Calculated properties

r²SCAN+U run on triclinic Mg2VWO6 (#1) finished: stiffness matrix element C44 = 107 GPa, stiffness matrix element C55 = 97.8 GPa, stiffness matrix element C66 = 102 GPa, stiffness matrix element C14 = -3.3 GPa, stiffness matrix element C15 = 3.4 GPa, stiffness matrix element C16 = 8.3 GPa